First-principles data

formula  symmetry  system  theory  remark  result
alpha-Al2O3  R-3c  Ge on Al's site next to Mg on Al's site, charge +1, spin 1/2, about C1 symmetry, nucleus: Mg with 6 O at 1.93 to 2.11 Å, part of the defect, 2.01 Å from the atom with the most spin  DD-PBE0 on HSE06 geometries  HSE06, which gave the structure, may spread the hole too far; the sign means little, as η is near 1  e²qQ/h for ²⁵Mg -6.95 MHz
rock-salt magnesium oxide  -  complex of a Mg vacancy defect and Sc replacing Mg, charge +1, spin 1, about C2v symmetry, nucleus: Mg with 6 O at 2.06 to 2.12 Å, 2.12 Å from the atom with the most spin  HSE06  HSE06, which gave the structure, may spread the hole too far  e²qQ/h for ²⁵Mg -2.42 MHz; quadrupolar asymmetry parameter η$_Q$ 0.44; ∫(ρ↑ − ρ↓) dV over the atom's Voronoi cell -0.009 electrons; atomic s spin population ρ$_s$ (PAW sphere) -0.002 electrons; site-projected net spin of p character (PAW sphere) -0.002 electrons; d contribution to the site's PAW-sphere spin magnetisation -0.001 electrons
cubic boron nitride  F$\bar{4}$3m  complex of interstitial H and Mg replacing B, charge +1, spin 1/2, about Cs symmetry, nucleus: Mg with 4 N at 1.83 to 1.86 Å, part of the defect, 1.86 Å from the atom with the most spin  PBEsol on HSE06 geometries  probably depends on the cell's size  e²qQ/h for ²⁵Mg -10.3 MHz; ∫(ρ↑ − ρ↓) dV over the atom's Voronoi cell 0.017 electrons
germanium-I  -  Mg on a lattice site, at the measured lattice, charge -1, spin 1/2, about Cs symmetry, nucleus: Mg with 4 Ge at 2.51 to 2.57 Å, part of the defect, 2.57 Å from the atom with the most spin  PBEsol on HSE06 geometries  not fully relaxed; probably depends on the cell's size; sensitive to the k-mesh  e²qQ/h for ²⁵Mg 2.98 MHz; ∫(ρ↑ − ρ↓) dV over the atom's Voronoi cell 0.047 electrons
4H-silicon carbide  -  complex of Mg replacing Si and Mg replacing Si, 4H polytype, charge -1, spin 3/2, on the hexagonal site of Si and the quasi-cubic site of Si, about C1 symmetry, nucleus: Mg with 4 C at 2.05 to 2.15 Å, part of the defect, 2.09 Å from the atom with the most spin  DD-PBE0 on HSE06 geometries  -  e²qQ/h for ²⁵Mg -12.0 MHz; ∫(ρ↑ − ρ↓) dV over the atom's Voronoi cell 0.072 electrons
ferroelectric orthorhombic hafnium oxide  -  complex of interstitial H and Mg replacing Hf, charge 0, spin 1/2, about C1 symmetry, nucleus: Mg with 7 O at 2.05 to 2.41 Å and 1 H at 2.16 Å, part of the defect, 2.1 Å from the atom with the most spin  PBEsol on HSE06 geometries  this charge is never the stable one; the electron may be partly the host's own  e²qQ/h for ²⁵Mg 7.17 MHz; ∫(ρ↑ − ρ↓) dV over the atom's Voronoi cell -0.004 electrons
c-indium oxide  -  complex of Si replacing In and Mg replacing In, charge +1, spin 1/2, on the In site with 6 O at a mean 2.18 Å and the In site with 6 O at a mean 2.19 Å, about C1 symmetry, nucleus: Mg with 5 O at 2.06 to 2.15 Å, part of the defect, 2.13 Å from the atom with the most spin  DD-PBE0 on HSE06 geometries  a lower, rearranged state exists  e²qQ/h for ²⁵Mg 7.98 MHz; ∫(ρ↑ − ρ↓) dV over the atom's Voronoi cell -0.004 electrons
zinc-blende GaP  F-43m  Mg on Ga's site next to Mg on Ga's site, charge -1, spin 1/2, about C2v symmetry, nucleus: Mg with 4 P at 2.45 to 2.49 Å, part of the defect, 2.49 Å from the atom with the most spin, mean of 2 alike  r2SCAN on HSE06 geometries  probably depends on the cell's size  e²qQ/h for ²⁵Mg 5.17 MHz; ∫(ρ↑ − ρ↓) dV over the atom's Voronoi cell 0.025 electrons
wurtzite aluminum nitride  -  complex of Zr replacing Al and Mg replacing Al, charge +1, spin 1/2, about Cs symmetry, nucleus: Mg with 4 N at 1.99 to 2.18 Å, part of the defect, 2.18 Å from the atom with the most spin  PBEsol on HSE06 geometries  -  e²qQ/h for ²⁵Mg 13.7 MHz; ∫(ρ↑ − ρ↓) dV over the atom's Voronoi cell 0.021 electrons
β-silicon nitride  P6$_3$/m  complex of P replacing Si and Mg replacing Si, charge +1, spin 1, about C1 symmetry, nucleus: Mg with 4 N at 1.91 to 1.98 Å, part of the defect, 1.98 Å from the atom with the most spin  r2SCAN on HSE06 geometries  -  e²qQ/h for ²⁵Mg 4.40 MHz; ∫(ρ↑ − ρ↓) dV over the atom's Voronoi cell -0.004 electrons
cubic diamond (carbon)  -  complex of Mg on a lattice site and Be on a lattice site, charge +1, spin 1/2, about Cs symmetry, nucleus: Mg with 1 Be at 1.91 Å and 8 C at 2.02 to 2.58 Å, part of the defect, 2.02 Å from the atom with the most spin  r2SCAN on HSE06 geometries  -  e²qQ/h for ²⁵Mg -17.2 MHz; ∫(ρ↑ − ρ↓) dV over the atom's Voronoi cell 0.050 electrons
β-gallium oxide  C2/m  complex of Mg replacing Ga and Mg replacing Ga, charge 0, spin 1, on the Ga site with 4 O at a mean 1.84 Å and the Ga site with 6 O at a mean 2.00 Å, about C1 symmetry, nucleus: Mg with 4 O at 1.87 to 1.99 Å, part of the defect, 1.97 Å from the atom with the most spin  DD-PBE0 on HSE06 geometries  -  e²qQ/h for ²⁵Mg -17.0 MHz; ∫(ρ↑ − ρ↓) dV over the atom's Voronoi cell -0.007 electrons